{"compound": "tetragonal PdF2", "method": "LDA", "DOS within ~0.2 eV of EF [states/eV per atom]": 0.765}
{"compound": "Ni", "system": "slab cut parallel to the (0001) plane, about 12 Å thick, with Au for the outermost Ni", "method": "LDA", "DOS within ~0.2 eV of EF [states/eV per atom]": 1.446, "DOS spin polarization near EF [%]": -76.82, "largest single-site spin moment (m_max) [Bohr magnetons]": 0.664}
{"compound": "AgCu", "space_group": "R-3m", "system": "(11-20) surface, 9.6 Å film", "method": "r2SCAN", "DOS within ~0.2 eV of EF [states/eV per atom]": 0.277}
{"compound": "ScAg2", "space_group": "I4/mmm, tetragonal", "system": "(001) face, 13.5 Å film", "method": "LDA", "DOS within ~0.2 eV of EF [states/eV per atom]": 0.791}
{"compound": "WC-type MoP", "system": "(11-20) face, 4.9 Å film", "method": "PBE", "remark": "doubtful", "DOS within ~0.2 eV of EF [states/eV per atom]": 0.388}
{"compound": "bcc In", "system": "(001) face, 7.6 Å film", "method": "PBE", "remark": "doubtful", "DOS within ~0.2 eV of EF [states/eV per atom]": 0.403}
{"compound": "CaHfNP", "space_group": "R3m", "method": "PBE", "DOS within ~0.2 eV of EF [states/eV per atom]": 0.156, "average Fermi velocity [10⁵ m/s]": 5.462}
{"compound": "Li3InGa", "space_group": "R3m, rhombohedral", "method": "PBEsol", "DOS within ~0.2 eV of EF [states/eV per atom]": 0.201}
{"compound": "Nb2Cr2CN", "space_group": "P21/m", "system": "(010) surface, 6.1 Å film", "method": "r2SCAN+rVV10", "remark": "doubtful: a missing or small moment may come from starting with too little spin, or none", "DOS within ~0.2 eV of EF [states/eV per atom]": 0.654}
{"compound": "Li3In", "space_group": "Fm-3m, cubic", "system": "(110) face, 4.7 Å film", "method": "RPBE", "remark": "doubtful", "DOS within ~0.2 eV of EF [states/eV per atom]": 0.438}
{"compound": "δ-TiN", "system": "(110) face, 10.5 Å film", "method": "BLYP", "DOS within ~0.2 eV of EF [states/eV per atom]": 0.496}
{"compound": "CaMgSi", "space_group": "P-6m2", "system": "(11-20) surface, 9.1 Å film", "method": "PBEsol", "DOS within ~0.2 eV of EF [states/eV per atom]": 0.611}
{"compound": "TaSi", "space_group": "P63/mmc, hexagonal", "system": "(0001) face, 4.9 Å film", "method": "r2SCAN", "remark": "doubtful", "DOS within ~0.2 eV of EF [states/eV per atom]": 0.804}
{"compound": "Ti2Ga", "system": "(10-10) film, about 8 Å thick", "method": "r2SCAN", "DOS within ~0.2 eV of EF [states/eV per atom]": 1.484}
{"compound": "LiPd2Sn", "system": "slab cut parallel to the (110) plane, about 9 Å thick, with Ga for the outermost Sn", "method": "PBE", "remark": "doubtful", "DOS within ~0.2 eV of EF [states/eV per atom]": 0.454}
{"compound": "HfWO4", "space_group": "P-1, triclinic", "system": "(100) face, 15.0 Å film", "method": "LDA", "DOS within ~0.2 eV of EF [states/eV per atom]": 0.329}
{"compound": "Nb2CS2", "space_group": "R-3m", "system": "sheet, 3 layers", "method": "PBE", "DOS within ~0.2 eV of EF [states/eV per atom]": 0.303}
{"compound": "WSiC2", "space_group": "P63mc", "system": "(11-20) surface, 6.2 Å film", "method": "PBEsol", "DOS within ~0.2 eV of EF [states/eV per atom]": 0.393}
{"compound": "Cu3Au-type VPt3", "system": "(111) face, 6.7 Å film", "method": "PBEsol", "DOS within ~0.2 eV of EF [states/eV per atom]": 1.218, "DOS spin polarization near EF [%]": 47.44, "largest single-site spin moment (m_max) [Bohr magnetons]": 1.191}
{"compound": "LiSn", "space_group": "P2/m, monoclinic", "system": "(110) face, 10.8 Å film", "method": "PBE", "remark": "doubtful", "DOS within ~0.2 eV of EF [states/eV per atom]": 0.341}
{"compound": "TaSiC2", "space_group": "P3m1, trigonal", "system": "(11-20) face, 4.8 Å film", "method": "r2SCAN", "DOS within ~0.2 eV of EF [states/eV per atom]": 0.209}
{"compound": "CuSnO2", "space_group": "P4mm", "system": "sheet, 4 layers", "method": "rev-vdW-DF2", "remark": "doubtful", "DOS within ~0.2 eV of EF [states/eV per atom]": 0.332}
{"compound": "AuCuSn8", "space_group": "C222", "system": "(010) surface, 17.4 Å film", "method": "PBEsol", "remark": "doubtful", "DOS within ~0.2 eV of EF [states/eV per atom]": 0.495}
{"compound": "ordered CuIn0.5Al1.5", "space_group": "Fmm2, orthorhombic", "method": "PBEsol+D3(BJ)", "DOS within ~0.2 eV of EF [states/eV per atom]": 0.350}
{"compound": "LaPd2Sb2", "space_group": "P4/nmm, tetragonal", "system": "(100) face, 9.3 Å film", "method": "LDA", "DOS within ~0.2 eV of EF [states/eV per atom]": 0.574}
{"compound": "Nb2W2Mo", "space_group": "C2/m, monoclinic", "system": "(100) face, 12.9 Å film", "method": "PBE", "DOS within ~0.2 eV of EF [states/eV per atom]": 0.610}
{"compound": "Ta2Si", "space_group": "I4/mcm, tetragonal", "system": "(101) face, 9.7 Å film", "method": "PBE", "DOS within ~0.2 eV of EF [states/eV per atom]": 0.796}
{"compound": "TaNb2C3", "space_group": "Immm, orthorhombic", "system": "(010) face, 9.0 Å film", "method": "PBE", "remark": "doubtful: the k-mesh, or the interpolation on it, may be too coarse", "DOS within ~0.2 eV of EF [states/eV per atom]": 0.381}
{"compound": "δ′-Ti2N", "space_group": "I41/amd", "method": "PBE", "DOS within ~0.2 eV of EF [states/eV per atom]": 0.438}
{"compound": "Mg3Cu5", "space_group": "Amm2, orthorhombic", "system": "(010) face, 12.0 Å film", "method": "LDA", "remark": "doubtful: the k-mesh, or the interpolation on it, may be too coarse", "DOS within ~0.2 eV of EF [states/eV per atom]": 0.366}
{"compound": "PdCoO2 delafossite", "system": "(10-10) face, 5.0 Å film", "method": "r2SCAN", "DOS within ~0.2 eV of EF [states/eV per atom]": 0.553}
{"compound": "Rh", "system": "slab cut parallel to the (110) plane, about 8 Å thick", "method": "LDA", "DOS within ~0.2 eV of EF [states/eV per atom]": 1.636}